HSE06 hybrid DFT predicts that scandium beryllium aluminum carbide (ScBe₃AlC₃) in R3m has a calculated band gap of 0.83 eV.